- amorphous SiO$_2$ with 4.1 OH/nm², (cyclopentadienyl)tris(dimethylamido)hafnium adsorbed on a full inhibitor layer of 1,2,4-triazole (bound by triazole + OH* → C2H2N3* + H2O; 3.4 per nm²), surface cell area 1.45 nm²: transition-state theory on ωB97M-V//r²SCAN+rVV10 (remark: not checked against measurements; one patch of a glass that a learned potential made; the slab has a lower form; with estimated vibrations) Arrhenius activation energy for molecular desorption (250 °C) 0.92 eV, 150 °C rate constant for desorption as the intact molecule, as log10(k/s⁻¹) 8.1, 250 °C rate constant for desorption as the intact molecule, as log10(k/s⁻¹) 10.3, 350 °C rate constant for desorption as the intact molecule, as log10(k/s⁻¹) 11.7
- amorphous Si3N4 with 4.3 NH2 and 4.3 NH per nm², Mo(C6H6)2 adsorbed on a full inhibitor layer of acetic acid (bound by AcOH + NH2* → C2H3O2* + NH3; 4.3 per nm²), less one molecule per cell,, 1.16 nm² cell: transition-state theory on ωB97M-V//r²SCAN+rVV10 (remark: not checked against measurements; a structure isn't fully relaxed; one patch of a glass that a learned potential made; the slab has a lower form; with estimated vibrations) Arrhenius activation energy for molecular desorption (250 °C) 0.84 eV, 150 °C rate constant for desorption as the intact molecule, as log10(k/s⁻¹) 6.4, 250 °C rate constant for desorption as the intact molecule, as log10(k/s⁻¹) 8.4, 350 °C rate constant for desorption as the intact molecule, as log10(k/s⁻¹) 9.6
- bare W(110) surface, bis(diethylamino)silane adsorbed on a full inhibitor layer of (dimethylamino)trimethylsilane (bound by SiMe3(NMe2) → SiC5H14N* + ½ H2; 2.0 per nm²), less one molecule per cell,, surface cell area 1.48 nm²: transition-state theory on r²SCAN+rVV10 (remark: not checked against measurements; with estimated vibrations) Arrhenius activation energy for molecular desorption (250 °C) 3.69 eV, log10(ν$_{des}$ / s⁻¹) for desorption of the intact molecule at 250 °C 20.5, 150 °C rate constant for desorption as the intact molecule, as log10(k/s⁻¹) -23.5, 250 °C rate constant for desorption as the intact molecule, as log10(k/s⁻¹) -15.0, 350 °C rate constant for desorption as the intact molecule, as log10(k/s⁻¹) -9.4